Computed values

| Compound | Symmetry | Theory | ⟨ε$_2$^inter⟩ (800–2500 nm) |
|---|---|---|---|
| GeLa$_6$S$_2$Se$_3$ | C2/m | r²SCAN+rVV10 | 9.0 |